DFT results

| formula | system | theory | remark | result |
|---|---|---|---|---|
| otherwise clean Si(001)-2×1, strained by +1.5% in its plane | reaction BH2* → BH* + H* (decomposition of an adsorbed fragment; the group's H moves to a surface Si atom that is three or more bonds from its site, and its B atom bonds to a surface Si atom that is two bonds from its site) at the two atoms of one dimer (Si-BH2 and Si-H), 2.44 nm² cell | HSE06-D3(BJ)//r²SCAN+rVV10 | r2SCAN+rVV10 missed its lab check on barriers; a bare dimer is flat rather than buckled in some state; a spin crossing wasn't calculated; on this stretched face a flat dimer may be lower; other bonds change too; the surface rearranged as it relaxed | activation barrier 1.98 eV; reverse barrier 2.58 eV |
| methylated amorphous SiO2 with 2.8 × 10¹⁴ Si-CH3/cm² and 1.4 × 10¹⁴ OH/cm² (SiOCH model) | reaction O-H* + SiCl4 → O-SiCl3* + HCl, simulation cell cross-section 1.45 nm² | optB88-vdW//r²SCAN+rVV10 | r2SCAN+rVV10 missed its lab check on barriers; one patch of a glass that a learned potential made; the slab may have a lower form | activation barrier from the adsorbed state 1.06 eV; E_TS relative to the separated reactants 0.43 eV |